Calculated properties

* Ta3Nb3Ir2 (Pmm2): LAK (remark: doubtful: it includes the strain energy of another functional's geometry) formation energy -0.57 eV per atom
* cubic Ta$_3$Ir (Pm$\bar{3}$n, No. 223): HSE06 formation energy -0.61 eV per atom
* tetragonal LaSc$_2$InN (P4/mmm, No. 123): r2SCAN+D3(BJ)-ATM formation energy -1.07 eV per atom
* L12 VCo$_3$: LDA formation energy -0.28 eV per atom
* tetragonal Sc$_2$NiIn (P4/mmm, No. 123): HSE06 formation energy -0.54 eV per atom
* Ga6NP4As (R3): r2SCAN+D3(BJ)+SOC formation energy -0.44 eV per atom
* monoclinic Ca$_2$NbN$_3$ (C2/c, No. 15): r2SCAN+D3(BJ)-ATM formation energy -1.44 eV per atom
* tetragonal Ga$_4$Si (I4/m, No. 87): r2SCAN formation energy 0.29 eV per atom
* tetragonal silica (I$\bar{4}$, No. 82): vdW-DF2 formation energy -2.95 eV per atom; vs experiment: SiO2 (α-quartz): formation enthalpy = -910.7 kJ/mol (298 K, assessed for consistency with phase equilibria)
* rhombohedral ordered Cd$_{0.5}$Hg$_{0.5}$Te (R3m, No. 160): vdW-DF2 formation energy -0.28 eV per atom
* monoclinic Rb$_2$AuCuTe$_2$ (C2/m, No. 12): rev-vdW-DF2 formation energy -0.62 eV per atom
* Sr3GaO (Pm-3m): optB88-vdW formation energy -1.42 eV per atom